a ZnSnF6(01-12)/Cu2CdSnTe4(101) junction was studied in r²SCAN+rVV10 with HSE06 band edges, where its VBO (ZnSnF6 − Cu2CdSnTe4) equals -5.23 eV and its CBO (ZnSnF6 − Cu2CdSnTe4) equals 0.59 eV.
the a-HfO2–largely disordered AlMg interface was studied in r²SCAN (remark: a learned potential made the glass), where its work function Φ of the detached electrode equals 3.669 eV and its unrelaxed work of separation equals 2.673 J/m^2.
Within r²SCAN, B_Si at the Er3Si5(0001)/Si(111) interface (at a coverage of 1.3 × 10¹⁴ atoms cm⁻²) (remark: another sort of site lies lower; the reference site may not be converged; an idealized interface; this method failed its lab check) is found to have a ΔE_seg (bulk Si → interface) of -0.50 eV, a segregation energy from bulk Er3Si5 of 0.05 eV and an energy to move the dopant from the silicon interior to the Er3Si5 interior of -0.55 eV.
a-Sc0.9Mg0.1O1.45 on top of 1L MoTe2 was studied in r²SCAN with hybrid band edges (remark: a learned potential made the glass; this method failed its lab check), where its conduction band offset (Sc0.9Mg0.1O1.45 minus MoTe2) equals 2.63 eV and its valence band offset (barrier for holes from MoTe2 into Sc0.9Mg0.1O1.45) equals 1.961 eV.